## O dangling bond (one Hf back-bond) near the a-HfO2/1L-WS2 interface, 2.0 Å into the amorphous HfO2 from interface 1
HSE06+D3(BJ) results
remark: one site in one model; this method missed its lab check
(+1/-1) charge transition level above the VBM of monolayer WS2: 0.44 eV
transition level below conduction band of monolayer WS2 (+1/-1): 1.63 eV
Fermi level above the amorphous HfO2 VBM at which charge states +1 and -1 have equal formation energy: 1.71 eV
separation between the amorphous HfO2 conduction-band edge and the +1/-1 trap level, EC − Et: 3.84 eV